Crystal; Case; Theory; Remark; log_10 r for barrier crossing from the gas phase (r in s⁻¹ per unoccupied site, p = 1 Torr, T = 100 °C); log_10 r for barrier crossing from the gas phase (r in s⁻¹ per unoccupied site, p = 1 Torr, T = 200 °C); log_10 r for barrier crossing from the gas phase (r in s⁻¹ per unoccupied site, p = 1 Torr, T = 300 °C); log_10 r for barrier crossing from the gas phase (r in s⁻¹ per unoccupied site, p = 1 Torr, T = 400 °C); log10(k/s⁻¹) from the adsorbed state at 100 °C; log10(k/s⁻¹) from the adsorbed state at 200 °C
α-cristobalite SiO2(101) slab with 4.9 single Si–OH groups per square nanometer of surface; "reaction O-B(OMe)2* + H2O → O-B(OH)(OMe)* + MeOH (co-reactant's ligand exchange; following O-H* + B(OMe)3 → O-B(OMe)2* + MeOH; the grafted B is bonded to one O of the surface), in-plane supercell area of 1.63 nm²"; transition-state theory on HSE06-D3(BJ)//r2SCAN+rVV10 with a CCSD(T) cluster correction; "r2SCAN+rVV10 missed its lab check on barriers; a higher saddle may lie on the way; the products lie above the transition state"; -2.1; -1.6; -1.2; -0.9; -0.3; 2.2